## gas-phase ion-pair formation e⁻ + SiMe2(NiPr2) → SiMe(NiPr2)⁺ + CH3⁻ + e⁻
B2GP-PLYP-D3(BJ)//ωB97X-D3(BJ) results
remark: not checked against measurements
thermodynamic energy threshold E$_{thr}$ at 0 K: 9.16 eV

## gas-phase DEA channel As(NH$_{2}$)$_{2}$ + e⁻ → As(NH$_{2}$)⁻ + NH$_{2}$
r2SCAN-D4//ωB97X-D3(BJ) results
remark: not checked against measurements
thermodynamic energy threshold E$_{thr}$ at 0 K: 2.04 eV

## the gas-phase dissociative electron attachment e⁻ + Mo(NMe2)3 → Mo(NMe2)2 + NMe2⁻
ωB97M-V//ωB97X-D3(BJ) results
remark: not checked against measurements
thermodynamic energy threshold E$_{thr}$ at 0 K: 2.67 eV

## the gas-phase ion-pair formation e⁻ + SnFBr2 → SnFBr⁺ + Br⁻ + e⁻
PBE0-D3(BJ)//ωB97X-D3(BJ) results
remark: not checked against measurements
thermodynamic energy threshold E$_{thr}$ at 0 K: 8.14 eV

## gas-phase electron-impact dissociative ionization Al(OAc)$_{2}$ + e⁻ → OAc⁺ (rearranged) + Al(OAc) + 2e⁻
ωB97M-V//ωB97X-D3(BJ) results
remark: not checked against measurements
thermodynamic energy threshold E$_{thr}$ at 0 K: 11.33 eV

## SnCl$_{3}$⁻ + SiCl$_{3}$⁺ ion-pair channel of gas-phase Sn(SiCl$_{3}$)Cl$_{3}$ under electron impact
ωB97M-V//ωB97X-D3(BJ) results
remark: not checked against measurements
thermodynamic energy threshold E$_{thr}$ at 0 K: 6.30 eV

## gas-phase dissociative electron attachment e⁻ + iPrCp → C5H4 (SMILES [C]1C=CC=C1) + iPr⁻, parent molecule: isopropylcyclopentadienyl radical
ωB97M-V//ωB97X-D3(BJ) results
remark: not checked against measurements
thermodynamic energy threshold E$_{thr}$ at 0 K: 4.65 eV

## reaction OsOF$_{4}$(g) + e⁻ → OsOF$_{3}$⁻(g) + F(g)
r2SCAN-D4//ωB97X-D3(BJ) results
remark: not checked against measurements
thermodynamic energy threshold E$_{thr}$ at 0 K: 0.81 eV